formula  case  functional  remark  result
CsCl-type IrAl(110) surface with an annealed, randomly deposited O coverage of 4.0 nm⁻²  mean over 2 configurations, 101 Å² surface unit cell  r2SCAN + Boltzmann transport  this method missed its lab check on pure metals; a wider cell would probably scatter more  1 - p (0 for a specular surface) 0.493; surface-scattering contribution to the resistivity–thickness product per surface, thick-film limit, averaged over current directions 21.43 μΩ cm nm; Δρ·d per surface, thick-film limit, I ∥ [001] 15.64 μΩ cm nm; Δρ·d per surface, thick-film limit, I ∥ [1-10] 27.02 μΩ cm nm
C54 TiSi2(001) roughened by 0.75 monolayer of its own atoms on random lattice sites  mean of 2 samples, 157 Å² surface cell, with a the shortest axis and c the longest  PBEsol + Boltzmann transport  the same calculation in r2SCAN missed its lab check on pure metals; the bare face reconstructs in this cell  1 - p (0 for a specular surface) 0.802; surface-scattering contribution to the resistivity–thickness product per surface, thick-film limit, averaged over current directions 13.24 μΩ cm nm; Δρ·d per surface, thick-film limit, I ∥ [100] 15.11 μΩ cm nm; Δρ·d per surface, thick-film limit, I ∥ [010] 11.35 μΩ cm nm
Al-terminated θ-CuAl2(110) under a thin melt-quenched SiO2 layer  layer of 39 atoms per nm², mean of 2 samples, cut with its top layer 1.35 Å above the next (Al) layer, termination variant 1, 163 Å² surface cell  LAK + Boltzmann transport  the same calculation in r2SCAN missed its lab check on pure metals; a learned potential made the layer  1 - p (0 for a specular surface) 0.781; surface-scattering contribution to the resistivity–thickness product per surface, thick-film limit, averaged over current directions 10.50 μΩ cm nm; Δρ·d per surface, thick-film limit, I ∥ [001] 9.79 μΩ cm nm; Δρ·d per surface, thick-film limit, I ∥ [1-10] 11.21 μΩ cm nm
Cu-terminated θ-CuAl2(100) with a flat, clean surface  1×1 lateral periodicity  LAK + Boltzmann transport  the same calculation in r2SCAN missed its lab check on pure metals  1 - p (0 for a specular surface) 0.432; surface-scattering contribution to the resistivity–thickness product per surface, thick-film limit, averaged over current directions 6.43 μΩ cm nm; Δρ·d per surface, thick-film limit, I ∥ [001] 5.70 μΩ cm nm; Δρ·d per surface, thick-film limit, I ∥ [010] 7.16 μΩ cm nm; drift-momentum loss fraction 1 − p on electron scattering, as calculated before relaxation (specular = 0) 0.367; surface-scattering contribution to the resistivity–thickness product per surface, thick-film limit, for fully diffuse scattering (p = 0) 14.87 μΩ cm nm
Si-terminated C54 TiSi2(010) under a thin melt-quenched SiO2 layer  layer of 39 atoms per nm², mean of 2 samples, cut with its top layer 0.72 Å above the next (Ti) layer, 163 Å² surface cell, with a the shortest axis and c the longest  PBEsol + Boltzmann transport  the same calculation in r2SCAN missed its lab check on pure metals; a learned potential made the layer; the bare face reconstructs in this cell  1 - p (0 for a specular surface) 0.785; surface-scattering contribution to the resistivity–thickness product per surface, thick-film limit, averaged over current directions 15.21 μΩ cm nm; Δρ·d per surface, thick-film limit, I ∥ [100] 14.90 μΩ cm nm; Δρ·d per surface, thick-film limit, I ∥ [001] 15.53 μΩ cm nm
OsAl (CsCl-type) (110) plane, no roughness or adsorbates  surface cell area 102 Å²  PBEsol + Boltzmann transport  the same calculation in r2SCAN missed its lab check on pure metals; the bare face reconstructs in this cell  1 - p (0 for a specular surface) 0.578; surface-scattering contribution to the resistivity–thickness product per surface, thick-film limit, averaged over current directions 6.27 μΩ cm nm; Δρ·d per surface, thick-film limit, I ∥ [001] 1.57 μΩ cm nm; Δρ·d per surface, thick-film limit, I ∥ [1-10] 11.02 μΩ cm nm; drift-momentum loss fraction 1 − p on electron scattering, as calculated before relaxation (specular = 0) 0.496; surface-scattering contribution to the resistivity–thickness product per surface, thick-film limit, for fully diffuse scattering (p = 0) 10.85 μΩ cm nm
Pmmn Cu3Al(100) with one adsorbed C atom per cell  92 Å² surface cell, with the a axis shorter than b  LAK + Boltzmann transport  the same calculation in r2SCAN missed its lab check on pure metals  1 - p (0 for a specular surface) 0.536; surface-scattering contribution to the resistivity–thickness product per surface, thick-film limit, averaged over current directions 9.47 μΩ cm nm; Δρ·d per surface, thick-film limit, I ∥ [001] 8.62 μΩ cm nm; Δρ·d per surface, thick-film limit, I ∥ [010] 10.32 μΩ cm nm; σ<sub>diff</sub> per defect 39.8 Å²; added resistivity × thickness versus the clean surface, scaled to one defect per nm² 7.03 μΩ cm nm
fluorite-type CoSi<sub>2</sub>(111) (Si termination) annealed after random deposition of 4.1 oxygen atoms per nm²  2-sample average, termination cut with the top plane 0.77 Å above the next (Co) plane, 147 Å² surface supercell  r2SCAN + Boltzmann transport  this method missed its lab check on pure metals  1 - p (0 for a specular surface) 0.791; Δρ·d per surface, thick-film limit 14.93 μΩ cm nm
I4/mmm Pt2Si(112) under a thin melt-quenched SiO2 layer  40 atoms/nm² layer, averaged over 2 samples, 137 Å² surface cell  PBEsol + spin-orbit coupling + Boltzmann transport  the same calculation in r2SCAN missed its lab check on pure metals; a learned potential made the layer  1 - p (0 for a specular surface) 0.893; surface-scattering contribution to the resistivity–thickness product per surface, thick-film limit, averaged over current directions 27.81 μΩ cm nm; Δρ·d per surface, thick-film limit, I ∥ [11-1] 25.74 μΩ cm nm; Δρ·d per surface, thick-film limit, I ∥ [1-10] 29.91 μΩ cm nm
body-centered cubic Mo(110) with one adsorbed Ru atom in each surface cell  surface cell area 112 Å²  LAK + Boltzmann transport  the same calculation in r2SCAN missed its lab check  1 - p (0 for a specular surface) 0.395; surface-scattering contribution to the resistivity–thickness product per surface, thick-film limit, averaged over current directions 4.30 μΩ cm nm; Δρ·d per surface, thick-film limit, I ∥ [001] 5.11 μΩ cm nm; Δρ·d per surface, thick-film limit, I ∥ [1-10] 3.49 μΩ cm nm; σ<sub>diff</sub> per defect 33.9 Å²; added resistivity × thickness versus the clean surface, scaled to one defect per nm² 3.69 μΩ cm nm
RhAl(110) surface (CsCl prototype) with one hydrogen adatom per simulation cell  surface cell area 100 Å²  r2SCAN + Boltzmann transport  this method missed its lab check on pure metals; a wider cell would probably scatter more  1 - p (0 for a specular surface) 0.111; surface-scattering contribution to the resistivity–thickness product per surface, thick-film limit, averaged over current directions 3.14 μΩ cm nm; Δρ·d per surface, thick-film limit, I ∥ [001] 2.08 μΩ cm nm; Δρ·d per surface, thick-film limit, I ∥ [1-10] 4.26 μΩ cm nm; σ<sub>diff</sub> per defect 0.9 Å²; added resistivity × thickness versus the clean surface, scaled to one defect per nm² 0.24 μΩ cm nm
Os2Al3-type Ru2Al3(110) roughened by a half-monolayer strip of its own atoms between two straight steps  steps about 14.3 Å apart, 124 Å² surface cell  LAK + Boltzmann transport  the same calculation in r2SCAN missed its lab check on pure metals  1 - p (0 for a specular surface) 0.805; surface-scattering contribution to the resistivity–thickness product per surface, thick-film limit, averaged over current directions 41.29 μΩ cm nm; per-surface coefficient of the 1/thickness term in thick-film resistivity along [1-10], parallel to the step edges 16.50 μΩ cm nm; single-surface contribution to Δρ·d in a thick film with [001] current transverse to the steps 66.27 μΩ cm nm
Al-terminated CsCl-type NiAl(100) with 7.6 H atoms per nm², deposited at random and annealed  mean over 2 configurations, 131 Å² surface unit cell  r2SCAN + Boltzmann transport  this method missed its lab check on pure metals  1 - p (0 for a specular surface) 0.460; Δρ·d per surface, thick-film limit 5.23 μΩ cm nm
ideal flat Ru-terminated RuAl(111) surface in the CsCl-type phase, free of adsorbates  1×1 lateral periodicity  r2SCAN + Boltzmann transport  this method missed its lab check on pure metals; a lower electronic state was found but not used  1 - p (0 for a specular surface) 0.807; Δρ·d per surface, thick-film limit 9.39 μΩ cm nm; drift-momentum loss fraction 1 − p on electron scattering, as calculated before relaxation (specular = 0) 0.796; surface-scattering contribution to the resistivity–thickness product per surface, thick-film limit, for fully diffuse scattering (p = 0) 11.62 μΩ cm nm
fcc Ir(111) with one adsorbed Ta atom per cell  102 Å² surface cell  r2SCAN + Boltzmann transport  this method missed its lab check  1 - p (0 for a specular surface) 0.726; Δρ·d per surface, thick-film limit 4.25 μΩ cm nm; σ<sub>diff</sub> per defect 22.5 Å²; added resistivity × thickness versus the clean surface, scaled to one defect per nm² 1.32 μΩ cm nm
PtSi (MnP-type) (010) plane, no roughness or adsorbates  1×1 lateral periodicity  LAK + Boltzmann transport  the same calculation in r2SCAN missed its lab check on pure metals  1 - p (0 for a specular surface) 0.311; surface-scattering contribution to the resistivity–thickness product per surface, thick-film limit, averaged over current directions 8.92 μΩ cm nm; Δρ·d per surface, thick-film limit, I ∥ [100] 11.22 μΩ cm nm; Δρ·d per surface, thick-film limit, I ∥ [001] 6.61 μΩ cm nm; drift-momentum loss fraction 1 − p on electron scattering, as calculated before relaxation (specular = 0) 0.301; surface-scattering contribution to the resistivity–thickness product per surface, thick-film limit, for fully diffuse scattering (p = 0) 28.65 μΩ cm nm
annealed fcc Rh(111) surface with 8.0 randomly deposited C atoms per nm²  mean over 2 configurations, 100 Å² surface unit cell  r2SCAN + Boltzmann transport  this method missed its lab check  1 - p (0 for a specular surface) 0.870; Δρ·d per surface, thick-film limit 4.51 μΩ cm nm
fcc Cu(111) roughened by a compact island of about half a monolayer of its own atoms  89 Å² surface cell  PBEsol + Boltzmann transport  the same calculation in r2SCAN missed its lab check  1 - p (0 for a specular surface) 0.559; Δρ·d per surface, thick-film limit 6.46 μΩ cm nm
ideal flat Si-terminated IrSi(001) surface in the MnP-type phase, free of adsorbates  as-cut spacing of 0.79 Å from the top layer to the (Si) layer below, primitive surface cell  LAK + Boltzmann transport  the same calculation in r2SCAN missed its lab check on pure metals  1 - p (0 for a specular surface) 0.522; surface-scattering contribution to the resistivity–thickness product per surface, thick-film limit, averaged over current directions 50.08 μΩ cm nm; Δρ·d per surface, thick-film limit, I ∥ [010] 0.39 μΩ cm nm; Δρ·d per surface, thick-film limit, I ∥ [100] 99.78 μΩ cm nm; drift-momentum loss fraction 1 − p on electron scattering, as calculated before relaxation (specular = 0) 0.558; surface-scattering contribution to the resistivity–thickness product per surface, thick-film limit, for fully diffuse scattering (p = 0) 95.97 μΩ cm nm
Ni-terminated fluorite NiSi2(100) with a flat, clean surface  primitive surface cell  LAK + Boltzmann transport  the same calculation in r2SCAN missed its lab check on pure metals  1 - p (0 for a specular surface) 0.105; Δρ·d per surface, thick-film limit 2.22 μΩ cm nm; drift-momentum loss fraction 1 − p on electron scattering, as calculated before relaxation (specular = 0) 0.225; surface-scattering contribution to the resistivity–thickness product per surface, thick-film limit, for fully diffuse scattering (p = 0) 21.13 μΩ cm nm
fluorite AuAl2(110) roughened by a half-monolayer strip of its own atoms between two straight steps  steps about 12.0 Å apart, 102 Å² surface cell  r2SCAN + Boltzmann transport  this method missed its lab check on pure metals; the bare face reconstructs in this cell  1 - p (0 for a specular surface) 0.481; surface-scattering contribution to the resistivity–thickness product per surface, thick-film limit, averaged over current directions 8.54 μΩ cm nm; per-surface coefficient of the 1/thickness term in thick-film resistivity along [1-10], parallel to the step edges 6.40 μΩ cm nm; single-surface contribution to Δρ·d in a thick film with [001] current transverse to the steps 10.71 μΩ cm nm
thin melt-quenched TaN liner on MnP-type NiSi(010)  44 atoms/nm² layer, averaged over 2 samples, 114 Å² surface cell  r2SCAN + Boltzmann transport  this method missed its lab check on pure metals; a learned potential made the layer  1 - p (0 for a specular surface) 0.917; surface-scattering contribution to the resistivity–thickness product per surface, thick-film limit, averaged over current directions 19.89 μΩ cm nm; Δρ·d per surface, thick-film limit, I ∥ [100] 15.35 μΩ cm nm; Δρ·d per surface, thick-film limit, I ∥ [001] 24.42 μΩ cm nm
Al-terminated C2/m CuAl(001) roughened by a half-monolayer strip of its own atoms between two straight steps  cut with its top layer 0.22 Å above the next (Al) layer, termination variant 1, steps about 12.0 Å apart, 97 Å² surface cell, cell with β = 125°  LAK + Boltzmann transport  the same calculation in r2SCAN missed its lab check on pure metals; the bare face reconstructs in a wider cell  1 - p (0 for a specular surface) 0.709; surface-scattering contribution to the resistivity–thickness product per surface, thick-film limit, averaged over current directions 16.67 μΩ cm nm; per-surface coefficient of the 1/thickness term in thick-film resistivity along [010], parallel to the step edges 7.54 μΩ cm nm; single-surface contribution to Δρ·d in a thick film with [100] current transverse to the steps 25.66 μΩ cm nm
RuSi(110) surface (CsCl prototype) with one fluorine adatom per simulation cell  surface cell area 96 Å²  LAK + Boltzmann transport  the same calculation in r2SCAN missed its lab check on pure metals; a wider cell would probably scatter more  1 - p (0 for a specular surface) 0.358; surface-scattering contribution to the resistivity–thickness product per surface, thick-film limit, averaged over current directions 11.57 μΩ cm nm; Δρ·d per surface, thick-film limit, I ∥ [001] 7.39 μΩ cm nm; Δρ·d per surface, thick-film limit, I ∥ [1-10] 15.85 μΩ cm nm; σ<sub>diff</sub> per defect 6.6 Å²; added resistivity × thickness versus the clean surface, scaled to one defect per nm² 2.12 μΩ cm nm